Calculated properties

Au at the Σ3 (112)[1-10] symmetric tilt grain boundary in fcc Cu, one solute atom per 0.63 nm²
functional: r2SCAN meta-GGA
remark: not checked against measurements
free-surface segregation energy, ΔE_seg^FS, relative to substitutional solute in bulk Cu, for the lowest-energy site on either fracture surface (negative = segregation favored): -0.67 eV